Q: What does DFT-r2SCAN give for In5AlGa2P3Sb5 (Pm)?
A: The E_mix (ref. In5Ga3P3Sb5 and In5Al3P3Sb5, both Pm) is -2.019 meV atom⁻¹.

Task: estimate the PBE0@PBE result for a two-dimensional crystal of H2CdO2.
Answer: E_vac − E_VBM 6.2 eV

Q: What does PET-OMAD-S (machine-learned potential) give for neutral v_Ta (site 1 of 2) in ordered Ta0.75Nb0.25C (Cmmm, #65) (32-atom cell, μi = μi(pure element))?
A: The energy of formation is 4.3 eV.

Task: estimate the revTPSS result for the (001) facet of rutile germania (4.3 Å thick).
Answer: conduction band minimum below the vacuum level 6.0 eV

Task: estimate the DFT (LDA) result for a sheet of PbC2O4 (P-1) (1 layer).
Answer: calculated direct gap Eg,dir 2.950 eV

Q: What does optB88-vdW give for ordered InAs0.5P0.5 (P-4m2, #115)?
A: The atomic volume is 28 Å3/atom.

Q: What does PET-OMAD-S (machine-learned potential) give for neutral v_C in cubic dititanium carbide (24-atom supercell, C-rich conditions)?
A: The energy of formation is 3.1 eV.

Q: What does DFT-PBE give for the (11-20) facet of Ge2SbAuTe5 (P3m1, #156) (8.6 Å thick)?
A: The conduction band minimum below the vacuum level is 4.3 eV.

Task: estimate the DFT-PBE result for HfTa2NbN4 (hafnium tantalum niobium nitride) (P-6m2, #187).
Answer: average DOS within approximately ±0.4 eV of the Fermi level 0.231 states/eV per atom

Q: What does WC give for the (010) facet of Pt2Si (diplatinum silicide) (Pnma, #62) (7.3 Å thick) (remark: doubtful)?
A: The average DOS within approximately ±0.2 eV of the Fermi level is 0.320 states/eV per atom.

Task: estimate the DFT-PBEsol result for AgGaSeTe (P3m1, #156).
Answer: frequency of the lowest Γ-point optical mode (negative values denote imaginary frequencies) 70.92 cm⁻¹

Q: What does DFT (LDA) give for CrSi (chromium monosilicide) (P213, #198)?
A: The average DOS within approximately ±0.2 eV of the Fermi level is 1.059 states/eV per atom.